## In<sub>2</sub>SbP in Cm
r2SCAN+rVV10 shifted to the HSE06 gap results
refractive index at 589 nm (along b): 3.76
refractive index at 589 nm (nearly perpendicular to the ab plane): 4.03
refractive index at 589 nm (at 3° from a): 4.15

## magnesium hafnate in R3c
r2SCAN shifted to the HSE06 gap results
refractive index at 589 nm (across c): 1.95
refractive index at 589 nm (along c): 1.91

## KCaCuH4 in P21/m
r2SCAN shifted to the HSE06 gap results
refractive index at 589 nm (nearly perpendicular to the ab plane): 1.92
refractive index at 589 nm (along b): 1.99
refractive index at 589 nm (at 6° from a): 2.01

## barium hafnium sulfide in R-3c
r2SCAN shifted to the HSE06 gap results
refractive index at 589 nm (across c): 3.16
refractive index at 589 nm (along c): 3.27

## Rb4PbP2Se8 in Ibam
r2SCAN+rVV10 shifted to the HSE06 gap results
refractive index at 589 nm (along a): 2.43
refractive index at 589 nm (along b): 2.60
refractive index at 589 nm (along c): 2.49

## Mg<sub>2</sub>CdO<sub>3</sub> in P-3m1
r2SCAN shifted to the HSE06 gap results
refractive index at 589 nm (across c): 1.91
refractive index at 589 nm (along c): 1.98

## MnNbO<sub>4</sub> in P2/c
r2SCAN+U shifted to the HSE06 gap results
refractive index at 589 nm (along b): 2.45
refractive index at 589 nm (at 25° from a): 2.71
refractive index at 589 nm (at 24° from c): 2.97

## Fr2AsCl5 in I4mm
r2SCAN+rVV10 shifted to the HSE06 gap results
refractive index at 589 nm (across c): 1.92
refractive index at 589 nm (along c): 1.75

## tetragonal spinel LiZnNbO4 in P4322
r2SCAN shifted to the HSE06 gap results
refractive index at 589 nm (across c): 2.08
refractive index at 589 nm (along c): 2.09

## WMoSe2S2 in P-3m1
r2SCAN+rVV10 shifted to the HSE06 gap results
refractive index at 589 nm (across c): 4.99
refractive index at 589 nm (along c): 3.24

## Na<sub>3</sub>Cd<sub>2</sub>NpS<sub>6</sub> in C2/m
r2SCAN shifted to the HSE06 gap results
refractive index at 589 nm (nearly perpendicular to the ab plane): 2.48
refractive index at 589 nm (at 8° from a): 2.92
refractive index at 589 nm (along b): 3.22

## TlPb<sub>2</sub>NpCl<sub>8</sub> in Pmmm
r2SCAN+rVV10 shifted to the HSE06 gap results
refractive index at 589 nm (along a): 2.02
refractive index at 589 nm (along b): 2.05
refractive index at 589 nm (along c): 2.02